DFT results

## Ti2GaC (R3m)
RPA@r2SCAN results
formation energy: -0.8 eV per atom

## MoTaGe2Si2 (Amm2)
RPA@r2SCAN results
formation energy: -0.2 eV per atom

## Zn2Cu2LaB (P4/mmm)
MACE-MPA-0 (machine-learned potential) results
formation energy: -0.1 eV per atom

## Zn3Cu2Nb (P4/mmm)
r2SCAN+rVV10 results
formation energy: -0.1 eV per atom

## VTiHf2N2 (Pm)
SevenNet-l3i5 (machine-learned potential) results
formation energy: -1.1 eV per atom

## Mn2EuAs2 (P-3m1)
DFT-PBEsol results
remark: not the ground state
formation energy: -0.5 eV per atom

## AlGa4N2As3 (R3m)
hybrid DFT (HSE06) results
remark: doubtful: it includes the strain energy of another functional's geometry
formation energy: -0.2 eV per atom

## LuInGa2N4 (P3m1)
DFT-PBEsol results
formation energy: -0.6 eV per atom

## MoRb2OBr5 (I4mm)
DFT (r2SCAN) results
formation energy: -1.6 eV per atom

## Al2GaAs2P (I-4m2)
DFT (r2SCAN) results
formation energy: -0.6 eV per atom

## CuAuSr2 (Fm-3m)
SCAN results
formation energy: -0.4 eV per atom

## Ru2Ta2CN (Pm)
hybrid DFT (HSE06) results
formation energy: -0.3 eV per atom

## KAsO3 (R-3)
TM results
formation energy: -1.6 eV per atom

## ZnIrSr (Imma)
DFT (r2SCAN) results
formation energy: -0.3 eV per atom

## Sn2CaK2S4 (C2/m)
AM05 results
formation energy: -1.2 eV per atom

## YKO2 (P6_3/mmc)
hybrid DFT (HSE06) results
remark: doubtful: it includes the strain energy of another functional's geometry
formation energy: -2.9 eV per atom

## MoSiB4 (Immm)
DFT (r2SCAN) results
formation energy: 0.2 eV per atom

## InAgI4 (I-4)
SCAN+rVV10 results
formation energy: -0.7 eV per atom

## Ti4GaC2As (P-6m2)
PET-OMAD-S (machine-learned potential) results
formation energy: -0.9 eV per atom

## SrMgAsBr (P4/nmm)
DFT (r2SCAN) results
formation energy: -1.5 eV per atom

## ordered Hg0.5Cd0.5SnSe2 (C2/m)
DFT (LDA) results
remark: doubtful: it includes the strain energy of another functional's geometry
formation energy: -0.3 eV per atom

## NiMgP (P4/nmm)
DFT (r2SCAN) results
formation energy: -0.6 eV per atom

## Ga3AlAsBi3 (Pmm2)
DFT (r2SCAN) results
formation energy: -0.1 eV per atom

## Cd2Au2YMg (P-3m1)
DFT (r2SCAN) results
formation energy: -0.5 eV per atom